Computed values

Crystal & Space group & Case & Functional & Remark & Result \\
\hline
BiWSc$_2$O$_8$ & Cmmm, orthorhombic & (010) surface plane, 6.9 Å slab & hybrid DFT (HSE06) & - & average DOS within approximately ±0.2 eV of the Fermi level 0.121 states/eV per atom \\
TaNb2Mo3 & P4/mmm & (101) surface, 12.1 Å film & r2SCAN+SOC & - & average DOS within approximately ±0.2 eV of the Fermi level 0.837 states/eV per atom \\
Al$_8$Cu & - & (100)-oriented slab, film thickness ~8 Å, {110}-oriented with respect to the parent cubic axes, Ti in place of the outermost Al & DFT (r2SCAN) & - & average DOS within approximately ±0.2 eV of the Fermi level 0.745 states/eV per atom \\
PtV$_2$Si$_2$ & P4/mbm, tetragonal & (100) surface plane, 12.4 Å slab & DFT (PBEsol) & - & average DOS within approximately ±0.2 eV of the Fermi level 0.874 states/eV per atom; spin polarization near the Fermi level 1.02 %; highest spin magnetic moment among all atomic sites 1.411 μ_B \\
Co5Se8 & F-43m & (001) surface, 14.5 Å film & hybrid DFT (HSE06) & - & average DOS within approximately ±0.2 eV of the Fermi level 0.232 states/eV per atom \\
YTaGe & P4/nmm & (100) surface, 4.0 Å film & DFT (PBEsol) & - & average DOS within approximately ±0.2 eV of the Fermi level 1.182 states/eV per atom \\
AgNiTi & I4mm, tetragonal & - & hybrid DFT (HSE06) & - & average DOS within approximately ±0.2 eV of the Fermi level 0.284 states/eV per atom; mean Fermi velocity ⟨v$_F$⟩ 5.457 10⁵ m/s \\
Ni$_7$Ge$_2$Si & I4/mmm, tetragonal & (100) surface plane, 5.4 Å slab & r2SCAN+rVV10 & - & average DOS within approximately ±0.2 eV of the Fermi level 0.606 states/eV per atom \\
Ni$_6$Fe & R$\bar{3}$, rhombohedral & (10$\bar{1}$1) surface plane, 8.2 Å slab & HISS & - & average DOS within approximately ±0.2 eV of the Fermi level 0.229 states/eV per atom; spin polarization near the Fermi level -18.54 %; highest spin magnetic moment among all atomic sites 3.315 μ_B \\
Ag$_2$Te$_2$Se & C2/m, monoclinic & (100) surface plane, 10.4 Å slab & DFT (r2SCAN) & - & average DOS within approximately ±0.2 eV of the Fermi level 0.379 states/eV per atom \\
HfFeGe & P4/nmm & (001) surface, 18.7 Å film & N12 & - & average DOS within approximately ±0.2 eV of the Fermi level 0.456 states/eV per atom \\
AgRhMg$_6$ & I4/mmm, tetragonal & (100) surface plane, 6.8 Å slab & r2SCAN+SOC & doubtful & average DOS within approximately ±0.2 eV of the Fermi level 0.323 states/eV per atom \\
SnPd$_2$Ca & Pmmn, orthorhombic & - & r2SCAN+D3(BJ) & - & average DOS within approximately ±0.2 eV of the Fermi level 0.381 states/eV per atom \\
Cu$_7$Ag$_2$ & I4/mmm, tetragonal & (110) surface plane, 3.9 Å slab & DFT (PBEsol) & doubtful & average DOS within approximately ±0.2 eV of the Fermi level 0.326 states/eV per atom \\
Zr2ZnIn & P4/mmm & (110) surface, 8.6 Å film & hybrid DFT (HSE06) & - & average DOS within approximately ±0.2 eV of the Fermi level 0.785 states/eV per atom \\
Y8InSe4 & I4/m & (101) surface, 7.5 Å film & DFT (PBEsol) & - & average DOS within approximately ±0.2 eV of the Fermi level 0.807 states/eV per atom \\
Y3ScAl4 & P4/mmm & (110) surface, 12.4 Å film & DFT (PBEsol) & - & average DOS within approximately ±0.2 eV of the Fermi level 0.555 states/eV per atom \\
Ni$_2$TiHfSi$_2$ & Pmn2$_1$, orthorhombic & (100) surface plane, 7.4 Å slab & TM & - & average DOS within approximately ±0.2 eV of the Fermi level 0.903 states/eV per atom \\
GaSrSi & P$\bar{6}$m2, hexagonal & (11$\bar{2}$0) surface plane, 4.2 Å slab & hybrid DFT (HSE06) & doubtful & average DOS within approximately ±0.2 eV of the Fermi level 0.814 states/eV per atom \\
Mn3Ge & P63/mmc & (0001) surface, 8.2 Å film & DFT (r2SCAN) & - & average DOS within approximately ±0.2 eV of the Fermi level 0.726 states/eV per atom; spin polarization near the Fermi level -7.80 %; highest spin magnetic moment among all atomic sites 3.036 μ_B \\
MnBa$_2$O$_4$ & I4/mmm, tetragonal & (100) surface plane, 9.8 Å slab & HSE03 & not the ground state & average DOS within approximately ±0.2 eV of the Fermi level 0.072 states/eV per atom; spin polarization near the Fermi level -8.95 %; highest spin magnetic moment among all atomic sites 3.142 μ_B \\
GaFe$_2$Mn & Immm, orthorhombic & - & DFT (LDA) & - & average DOS within approximately ±0.2 eV of the Fermi level 1.404 states/eV per atom; mean Fermi velocity ⟨v$_F$⟩ 1.650 10⁵ m/s; spin polarization near the Fermi level 17.14 %; highest spin magnetic moment among all atomic sites 1.631 μ_B \\
Be$_4$B & P4/nmm, tetragonal & - & hybrid DFT (HSE06) & - & average DOS within approximately ±0.2 eV of the Fermi level 0.076 states/eV per atom \\
Zn$_2$Ni$_6$Ge & - & (10$\bar{1}$0)-oriented slab, thickness ≈ 12 Å, indices referred to the ordered cell, Pt substituted for the outermost Ni & AM05 & - & average DOS within approximately ±0.2 eV of the Fermi level 0.792 states/eV per atom \\
Co$_6$Nb$_2$Ta$_5$ & R$\bar{3}$m, rhombohedral & (10$\bar{1}$1) surface plane, 4.2 Å slab & DFT (PBEsol) & - & average DOS within approximately ±0.2 eV of the Fermi level 1.298 states/eV per atom; spin polarization near the Fermi level -3.83 %; highest spin magnetic moment among all atomic sites 0.619 μ_B \\
NiRu$_4$ & Immm, orthorhombic & (001) surface plane, 19.6 Å slab & hybrid DFT (HSE06) & - & average DOS within approximately ±0.2 eV of the Fermi level 0.616 states/eV per atom \\
SnNb$_4$C$_2$P & P$\bar{6}$m2, hexagonal & (11$\bar{2}$0) surface plane, 8.1 Å slab & DFT (PBEsol) & - & average DOS within approximately ±0.2 eV of the Fermi level 0.718 states/eV per atom \\
PtNiSb4 & P2/m & - & r2SCAN+rVV10 & - & average DOS within approximately ±0.2 eV of the Fermi level 0.324 states/eV per atom \\
BaSi$_2$ & - & (010)-oriented slab, thickness ≈ 8 Å, La substituted for the outermost Ba & hybrid DFT (HSE06) & - & average DOS within approximately ±0.2 eV of the Fermi level 0.229 states/eV per atom \\
LaPd2GaGe & P4/nmm & (100) surface, 6.5 Å film & rev-vdW-DF2 & - & average DOS within approximately ±0.2 eV of the Fermi level 0.720 states/eV per atom \\
In$_4$Ag$_5$ & P$\bar{1}$, triclinic & (010) surface plane, 9.1 Å slab & DFT (LDA) & - & average DOS within approximately ±0.2 eV of the Fermi level 0.379 states/eV per atom \\
Sn$_4$Pd$_2$Ir & - & (10$\bar{1}$1)-oriented slab, roughly 11 angstroms thick, using the ordered phase's crystallographic axes & hybrid DFT (HSE06) & - & average DOS within approximately ±0.2 eV of the Fermi level 0.410 states/eV per atom \\